TaIr<sub>3</sub>O<sub>8</sub> [R-3]
functional: TM
formation energy: -1.29 eV per atom

Zr<sub>2</sub>BiAs [R-3m]
functional: AM05
bulk modulus: 104 GPa